Simulation summary

## monoclinic Hf$_{0.5}$Zr$_{0.5}$O$_{2}$ (P21/c) alloyed with Sc and Mo at 12.5% and 6.25% of the metal sites, respectively, stress-free, Hf$_{13}$Zr$_{13}$Sc$_{4}$Mo$_{2}$O$_{64}$ SQS supercell, one configuration
r2SCAN+rVV10 results
remark: not checked against measurements
mean optical permittivity: 4.98

## (110)-oriented germanium in which every top surface atom carries one H atom, etch step (*Ge)(*GeH)2GeH + H(g) → Ge-H-Ge, with the radical bridging the two atoms whose bond has parted (H• breaking the Ge-Ge chain bond), 1.36 nm² supercell
rev-vdW-DF2//r2SCAN+rVV10 results
remark: not checked against measurements
reaction energy (from the separated reactants to the product): -0.65 eV

## transition state of the gas-phase protolysis Hf(N(CH3)2)3Cp + N2H4 → Hf(N(CH3)2)2(NH2NH)Cp + HN(CH3)2, along the singlet reaction coordinate
ωB97X-D3(BJ) results
H-N distance (forming bond): 1.41 Å
H-N Mayer bond order (forming bond): 0.33

## rutile SnO2 (P42/mnm), Ni on Sn's site, charge -1, spin 3/2, about D2h symmetry, nucleus: Sn with 6 O at 2.05 to 2.09 Å, 3.67 Å from the atom with the most spin, mean of 4 alike
DFT-HSE06 results
remark: the ground state is unsure; the isotropic part lacks core polarization
isotropic ¹¹⁹Sn hyperfine coupling a: 2.20 MHz
axial ¹¹⁹Sn hyperfine coupling b (A∥ = a + 2b): -1.33 MHz

## wurtzite GaN, complex of a substitutional phosphorus impurity at the nitrogen site and a substitutional iron impurity at the gallium site (P$_{N}$–Fe$_{Ga}$), charge +1, spin 2, about C3v symmetry, nucleus: N with 1 Fe at 1.91 Å and 3 Ga at 1.96 to 1.98 Å, 1.91 Å from the atom with the most spin, mean of 3 alike
DD-PBE0 on HSE06 geometries results
remark: may be spin-contaminated
isotropic ¹⁴N hyperfine coupling a: 3.85 MHz
axial ¹⁴N hyperfine coupling b (A∥ = a + 2b): 0.85 MHz
quadrupole coupling eQVzz/h of ¹⁴N: 0.64 MHz
net spin on the atom (in its Voronoi cell): 0.141 electrons

## bare CoSi2(111), ending in a Si-Co-Si trilayer, ordered monolayer of the thiol C8H18S (R-SH → RS* + ½ H2, R = octyl), 4.1 molecules per square nanometre, with 2 in the computational cell
rev-vdW-DF2 results
remark: this kind of calculation missed its lab check; such changes were mostly too negative
change in work function on coating: -1.78 eV

## gas-phase ligand exchange Ti(N(CH3)2)3Cp + AlCl3 → Ti(N(CH3)2)3Cl + AlCpCl2
PBE0-D3(BJ)//ωB97X-D3(BJ) results
remark: not checked against measurements
reaction enthalpy at 298 K: -11.2 kJ/mol

## galena (PbS), chlorine interstitial defect (Cl$_{i}$), atoms exchanged with reservoirs of the pure elements
DFT-HSE06 results
remark: a lower state may be missing; not checked against measurements
formation energy with Fermi level at valence band top (charge -1): 1.56 eV